In3GaAl2As6 (Cm), neutral Al vacancy (site 1 of 2), 36-atom cell
functional: r2SCAN
mean outward shift of the defect site's first shell of neighbours: -0.067 Å
largest shift of a host atom: 0.165 Å

Ge2Pt4Sr (P42/mnm, #136), neutral vacant Ge site (VGe), 28-atom cell
functional: r2SCAN
mean outward shift of the defect site's first shell of neighbours: 0.059 Å
largest shift of a host atom: 0.337 Å

AlAuSr2 (R3m, #160), neutral vacant Sr site (VSr) (site 2 of 2), 52-atom cell
functional: r2SCAN
mean outward shift of the defect site's first shell of neighbours: -0.029 Å
largest shift of a host atom: 0.119 Å

KMnCO3F (P-6c2), neutral O vacancy, 42-atom cell
functional: r2SCAN
remark: not the ground state
mean outward shift of the defect site's first shell of neighbours: -0.360 Å
largest shift of a host atom: 0.761 Å